{"compound": "PrCuO3", "space_group": "R-3c", "system": "shear strain of +1.12% between the [11-20] and [0001] directions", "method": "PET-OMat-S (machine-learned potential)", "ΔE vs. the undeformed cell [meV atom⁻¹]": 0.304, "shearing stress (τ) [GPa]": 0.790}
{"compound": "Y3Fe2B2N3", "space_group": "I4/mmm", "system": "FM", "method": "r²SCAN", "volume [A^3/atom]": 12}
{"compound": "Cd7Sn2", "space_group": "P-31m", "method": "GGA-PBEsol", "computed band gap Eg [eV]": 0.0}
{"compound": "In2Al4P5Sb", "space_group": "P3m1", "system": "+1% (10-10) biaxial strain", "method": "HSE06", "computed band gap Eg [eV]": 0.9}
{"compound": "Mn3GaVSe8", "space_group": "R3m", "system": "+1% biaxial strain in the (0001) plane", "method": "GGA-PBEsol", "remark": "doubtful", "computed band gap Eg [eV]": 0.0}
{"compound": "V3W2Al", "space_group": "P4/mmm", "method": "PET-OMat-S (machine-learned potential)", "B0 [GPa]": 191}
{"compound": "YSc4InN6", "space_group": "P3m1", "method": "TPSSh", "computed band gap Eg [eV]": 1.1}
{"compound": "ErAlH6", "space_group": "R-3m", "method": "SevenNet-l3i5 (machine-learned potential)", "remark": "without LO-TO splitting", "highest-frequency Γ mode without LO–TO splitting [cm⁻¹]": 1772}
{"compound": "Sc2B3N5", "space_group": "I-4m2", "method": "r²SCAN", "electron effective mass [m_e]": 0.66}
{"compound": "MgMo5Se8", "space_group": "F-43m", "method": "r²SCAN", "formation energy per atom [eV/atom]": -0.4}
{"compound": "In4SbSe3", "space_group": "I4/mmm", "system": "+1% (001) biaxial strain", "method": "LDA (VWN)", "computed band gap Eg [eV]": 0.0}
{"compound": "PdSn3Bi3", "space_group": "I4mm", "method": "GGA-PBEsol", "density of states N(E) averaged over approximately EF ± 0.2 eV [states/eV per atom]": 0.526}
{"compound": "Mg2PdH4", "space_group": "I4/mmm", "method": "SOGGA11", "c33 [GPa]": 162.7, "c44 [GPa]": 37.54, "Hill-averaged Poisson ratio": 0.258, "longitudinal sound velocity vl (polycrystalline) [km s⁻¹]": 5.444, "S-wave velocity of the polycrystalline material [km s⁻¹]": 3.108, "Debye temperature from elastic wave velocities [K]": 487.6}
{"compound": "ZrNbPd12Sb2", "space_group": "I4/mmm", "method": "PET-OMat-S (machine-learned potential)", "volume [A^3/atom]": 16}
{"compound": "Pb2H3I", "space_group": "P-3m1", "method": "r²SCAN", "density of states N(E) averaged over approximately EF ± 0.2 eV [states/eV per atom]": 0.024}
{"compound": "Mg4Pd3In", "space_group": "P4/mmm", "system": "+2.4% uniaxial strain along [001]", "method": "r²SCAN", "lattice constant a [angstrom]": 4.434, "c-axis length [angstrom]": 6.962, "theoretical density [g/cc]": 6.446, "average nearest-neighbor distance [angstrom]": 2.774, "distance from magnesium to the closest atom in its first coordination shell [angstrom]": 2.726, "largest Mg–ligand distance in the first coordination shell [angstrom]": 3.173}
{"compound": "orthorhombic barium metasilicate", "system": "biaxially strained by +2.4% in the (001) plane, cell otherwise fixed", "method": "SCAN0", "computed band gap Eg [eV]": 7.1}
{"compound": "iodine", "space_group": "I4/mmm", "system": "6 GPa", "method": "r²SCAN+D3(BJ)", "lattice constant a [angstrom]": 3.112, "c-axis length [angstrom]": 6.516, "theoretical density [g/cc]": 6.678, "average nearest-neighbor distance [angstrom]": 3.112, "distance from iodine to the closest atom in its first coordination shell [angstrom]": 3.112, "largest I–ligand distance in the first coordination shell [angstrom]": 3.112, "experiment": "I (orthorhombic, Cmce) at ambient pressure: density = 4.953 g/cm³ (299 K)"}
{"compound": "yttrium disulfide", "space_group": "P4_2/mnm", "method": "GGA-PBEsol", "remark": "doubtful: the cell is unstable against strain in DFT", "c11 [GPa]": -10.21, "c12 [GPa]": 146.1, "c13 [GPa]": 47.41, "c33 [GPa]": 94.79, "c44 [GPa]": -14.27}
{"compound": "Ga4Al3InAs6Sb2", "space_group": "Cm", "system": "+1.2% uniaxial strain parallel to [100]", "method": "HSE06", "computed minimum direct energy gap [eV]": 0.976, "hole effective mass mh* harmonically averaged over directions [m_e]": 0.183, "ΔE vs. the undeformed cell [meV atom⁻¹]": 1.137, "stress along the uniaxial loading direction (positive for tension) [GPa]": 1.228}
{"compound": "Al2B4N3As3", "space_group": "Amm2", "system": "constrained to the Ga2B4N3As3 lattice", "method": "r²SCAN", "hole effective mass mh* harmonically averaged over directions [m_e]": 0.462}
{"compound": "Pb2ZrO4", "space_group": "I4/mmm", "system": "12 GPa", "method": "evGW0@PBEsol", "computed minimum direct energy gap [eV]": 2.385}
{"compound": "Rb2CuPo2", "space_group": "Ibam", "method": "GGA-PBEsol", "formation energy per atom [eV/atom]": -0.5}
{"compound": "RuNi5Si6", "space_group": "Pmm2", "method": "r²SCAN", "volume [A^3/atom]": 12}